According to HSE, the (La_Al + Y_Al) complex in sapphire (aluminum oxide) (charge +1, spin 1/2, about C1 symmetry, nucleus: Al with 6 O at 1.79 to 2.01 Å, 1.97 Å from the atom with the most spin) (remark: the isotropic part lacks core polarization) has a principal ²⁷Al hyperfine coupling of smallest magnitude of -13.4 MHz, a ²⁷Al principal hyperfine constant A_ii (middle in magnitude) of -14.6 MHz and a largest-magnitude principal value of the ²⁷Al hyperfine tensor of -15.5 MHz.

At the HSE level, the (Sc_Al + V_N) complex in AlN (aluminum nitride) (charge -1, spin 1, about Cs symmetry, nucleus: Al with 3 N at 1.91 to 1.93 Å, 2.82 Å from the atom with the most spin) (remark: the isotropic part lacks core polarization) shows a principal ²⁷Al hyperfine coupling of smallest magnitude of 113 MHz, a ²⁷Al principal hyperfine constant A_ii (middle in magnitude) of 118 MHz and a largest-magnitude principal value of the ²⁷Al hyperfine tensor of 143 MHz.